First-principles data

Calculations on rhombohedral NaHgF3 (R3c) with PET-MAD-S 1.6 (machine-learned potential) (remark: without LO-TO splitting) yield a highest Γ-point phonon frequency of 406 cm⁻¹. With PET-MAD-S 1.6 (machine-learned potential), we obtain for tetragonal CdZn2HgS4 (I-4) (remark: without LO-TO splitting) a highest Γ-point phonon frequency of 310 cm⁻¹.